DFT results

CsNa2P (Pmmn), (111) surface by r²SCAN → surface energy 0.29 J/m2
NaInP$_2$Se$_6$ (101) surface (No. 43) by r²SCAN (remark: may be polar) → surface energy 0.25 J/m2